TaPdGe (space group #186) was studied in r²SCAN, where its mean atomic volume equals 16 Å3/atom.
Within HSE06, Y₂HfO₅ (space group #63) (constrained to the La₂HfO₅ lattice) is found to have a calculated VBM–CBM gap of 5.3 eV.
Within PBEsol, Na₄Be₄AsP₃ (space group #107) is found to have a static k value of 13.
SrInP (space group #156) was studied in PBEsol, where its average electron effective mass equals 0.28 m₀.